First-principles data

crystal & symmetry & method & mean phonon frequency (K) [cm-1] & mean phonon frequency (Co) [cm-1] & mean phonon frequency (H) [cm-1] & mean phonon frequency (Se) [cm-1] & mean phonon frequency (O) [cm-1] \\
\hline
K2Co(SeO4)2·2H2O & P-1 & r2SCAN+U & 124 & 198 & 1701 & 331 & 430 \\